DFT results

With PBEsol, we obtain for Cs2Ca2Cl5Br (Cmmm) an average volume per atom of 32 Å3/atom. Calculations on Bi3GaO6 (R3) with r2SCAN (remark: doubtful) yield a hole effective mass (harmonic mean over directions) of 1.143 m_e. With PET-OMAD-S (machine-learned potential), we obtain for ordered Cu2Sb0.5As0.5 (P4mm) (under uniaxial strain of -2% in the [100] direction) a strain energy per atom of 1.873 meV/atom and an axial stress under uniaxial loading (tensile positive) of -1.958 GPa. With PBE, we obtain for indium niobate (P-4m2) (4 GPa) (remark: doubtful) a m_e* of 0.68 m_e. Calculations on ordered MgS0.25Se0.25Te0.5 (P4/mmm) with PBE yield a m_e* of 0.25 m_e. Calculations on β-tin(IV) nitride with PBEsol (remark: without LO-TO splitting) yield a top zone-centre optical mode of 758 cm^-1. Calculations on FeB-type titanium monosilicide (2 GPa) with LDA (VWN) yield an average DOS within approximately ±0.2 eV of the Fermi level of 0.313 states/eV per atom. With PBE, we obtain for Ta3Ru5B2 (P4/mbm) (-2.4% uniaxial strain along [110]) a lattice parameter a of 9.372 Å. Calculations on ordered PbS0.5Se0.5 (R-3m) (ε_biax = +1% in the (0001) plane) with PET-MAD-S 1.6 (machine-learned potential) yield an average volume per atom of 28 Å3/atom. With PBEsol, we obtain for RbCSeF3 (P2_1/c) a calculated energy band gap of 3.7 eV. With PBEsol, we obtain for an atomically thin sheet of TiTaS2Te2 (in-plane ε_xx = ε_yy = +2%) an average nearest-neighbor distance of 2.550 Å, a thickness t measured between outermost atomic centres of 3.732 Å, a d_min(Ta–first shell) of 2.463 Å and a largest Ta–ligand distance in the first coordination shell of 2.463 Å. With PBE, we obtain for Ti2NbN3 (Immm) (ε_biax = -2% in the (100) plane) (remark: doubtful: the cell may not be fully relaxed) an average nearest-neighbor distance of 2.112 Å, a d_min(N–first shell) of 2.112 Å and a largest N–ligand distance in the first coordination shell of 2.194 Å. Calculations on ordered Sn1.5Ge0.5C (I-4m2) with PET-MAD-S 1.6 (machine-learned potential) yield a B_0 of 95 GPa. Calculations on Pd3Cu3Sn2 (R-3m) (8 GPa) with PBE yield an average volume per atom of 15 Å3/atom. Calculations on tungsten trisulphide (Pm-3m) with PET-OMat-S (machine-learned potential) (remark: doubtful: it includes the strain energy of another functional's geometry) yield a ΔE relative to P4/nmm of 67.64 meV/atom. Calculations on Rh2CuAl2 (P3m1) with MACE-MPA-0 (machine-learned potential) yield a G_VRH of 36.00 GPa, a Hill-averaged Young's modulus of 99.61 GPa, an elastic tensor component C11 of 204.3 GPa, an elastic tensor component C12 of 125.7 GPa, an elastic tensor component C13 of 91.67 GPa and an elastic tensor component C33 of 258.5 GPa.